crystal  case  theory  result
gas-phase abstraction Co(Me-amd)2 + H → Co(CH3NC(CH2)NCH3)(Me-amd) + H2  Me-amd: N,N'-dimethylacetamidinate  ωB97X-D3(BJ)  H-H distance (new bond in the second product) 0.76 Å; H-H Mayer bond order (new bond in the second product) 1.00
transition state of the gas-phase protolysis TaHCp2Cl2 + HCl → TaCp2Cl3 + H2  S = 0 pathway  ωB97X-D3(BJ)  H-H distance (forming bond) 0.86 Å; H-H Mayer bond order (forming bond) 0.56
transition state of the gas-phase protolysis TaH3Cp2 + HI → TaH2Cp2I + H2  S = 0 pathway  ωB97X-D3(BJ)  H-H distance (forming bond) 0.77 Å; H-H Mayer bond order (forming bond) 0.83
the transition state of the gas-phase protolysis AlH(CH3)2 + CH3CH2OH → Al(CH3CH2O)(CH3)2 + H2  singlet path  ωB97X-D3(BJ)  H-H distance (forming bond) 1.06 Å; H-H Mayer bond order (forming bond) 0.43
the transition state of the gas-phase protolysis AlH(CH3)2 + CH3SH → Al(CH3S)(CH3)2 + H2  singlet path  ωB97X-D3(BJ)  H-H distance (forming bond) 1.15 Å; H-H Mayer bond order (forming bond) 0.29
transition state of the gas-phase reaction MoH2Cp2 + SiH(OSiH3)3 → MoH(Si(OSiH3)3)Cp2 + H2  singlet path; second reactant: a molecular model of a hydride; surface modeled: silica  ωB97X-D3(BJ)  H-H distance (forming bond) 0.77 Å; H-H Mayer bond order (forming bond) 0.86